Calculated properties

| Formula | Symmetry | Functional | Calculated electronic band gap [eV] | measured |
|---|---|---|---|---|
| rock-salt NdSe | Fm-3m | LDA (VWN) | 0.00 | band gap 0 eV (NaCl type, metallic, no gap) |